Calculated properties

| Crystal | Method | Remark | Result |
|---|---|---|---|
| non-crystalline In2O3–MgO–Al2O3 (43.8 mol% In2O3, 46.2 mol% MgO, 10 mol% Al2O3) | r2SCAN+rVV10 | a learned potential made the glass | κ_min (Cahill-Pohl, 300 K) 1.0 W/(m·K); high-temperature minimum thermal conductivity (Cahill model) 1.2 W/(m·K); speed of sound (longitudinal) 5.50 km/s; transverse elastic wave velocity 2.85 km/s |
| amorphous Si88Al12 oxide | HSE | a learned potential made the glass | calculated electronic gap counting tail states 6.088 eV |